Computed values

PW91 predicts that the (110) surface of VAuZn2 (P4/mmm) (7.7 Å film) has a density of states within about 0.2 eV of the Fermi energy of 0.532 states/eV per atom.

rev-vdW-DF2 gives Ge2Ti2Te5 (P-3m1) a unit-cell edge length a of 3.810 Å and a c-axis length of 18.53 Å.

DFT-PBEsol predicts that ordered Sn0.25Si0.75(001) surface (Cmcm) (4.0 Å film, hydrogen-capped) has a calculated smallest direct gap of 1.987 eV.

DFT-PBE predicts that a C-for-N substitution (site 2 of 6) in InGa5N6 (P3m1) (16.7% C) has a calculated highest occupied to lowest unoccupied eigenvalue gap of 0.000 eV.

DFT-PBE gives the (10-10) surface of Ti3CN2 (P-3m1) (5.2 Å film) a density of states within about 0.2 eV of the Fermi energy of 0.521 states/eV per atom.

DFT-HSE06 gives Sc3In2GaN6(010) surface (C2/m) (14.4 Å film) an ionization potential (IP) of 4.5 eV.

PBE+D3(BJ) gives a neutral Se antisite on the Te site in ordered GaTe0.25Se0.75 (P3m1) (32-atom cell, from the pure elements) a ΔEf of -0.7 eV.

r2SCAN+rVV10 predicts that a neutral W vacancy defect in NbWS2Se2 (P-6m2) (24-atom cell) has a density of states within about 0.4 eV of the Fermi energy of 0.647 states/eV per atom.